Crystal, Space group, Case, Theory, Remark, Result
Cu, "Fm3̄m, No. 225", "ordered alloy with scandium at a site fraction x = 1/16 on the copper sublattice, neutral Cu₁₅Sc cell, space group Im-3m", r2SCAN meta-GGA, -, mean lattice parameter ⟨a⟩ (host-cell basis) 3.634 Å
AlN, "P6₃mc, No. 186", "ordered alloy with silicon at a site fraction x = 1/8 on the nitrogen sublattice, wurtzite, charge-neutral Al₈N₇Si supercell, space group P3m1", DFT (PBEsol), may be of another magnetic state, "mean lattice parameter ⟨a⟩ (host-cell basis) 3.207 Å; mean cell parameter c, normalised to the host cell 5.217 Å"
Mo, "Im3̄m, No. 229", "ordered alloy with tin at a site fraction x = 1/16 on the molybdenum sublattice, uncharged Mo₁₅Sn ordered cell, symmetry Pm-3m", r2SCAN meta-GGA, -, mean lattice parameter ⟨a⟩ (host-cell basis) 3.169 Å
Ru, "P6₃/mmc, No. 194", "ordered alloy with silver at a site fraction x = 1/16 on the ruthenium sublattice, charge-neutral Ru₁₅Ag cell with P6̄m2 symmetry", r2SCAN meta-GGA, -, "mean lattice parameter ⟨a⟩ (host-cell basis) 2.714 Å; mean cell parameter c, normalised to the host cell 4.290 Å"
W, "Im3̄m, No. 229", "ordered V-for-W substitution (1 per 16 W sites), uncharged W₁₅V ordered cell, symmetry Pm-3m", DFT (PBEsol), -, mean lattice parameter ⟨a⟩ (host-cell basis) 3.143 Å
Ge, Fd-3m, "ordered alloy with Si on 1 of 16 Ge sites, neutral Ge15Si cell of symmetry F-43m", r2SCAN meta-GGA, -, mean lattice parameter ⟨a⟩ (host-cell basis) 5.663 Å
TiN, Fm-3m, "ordered alloy with Cu on 1 of 8 Ti sites, neutral Ti7CuN8 cell of symmetry R3m", r2SCAN meta-GGA, -, "mean lattice parameter ⟨a⟩ (host-cell basis) 4.241 Å; mean interaxial angle α in the host-cell setting 90.05 degrees; mean interaxial angle β of the host cell 90.05 degrees; γ, host cell mean 89.95 degrees"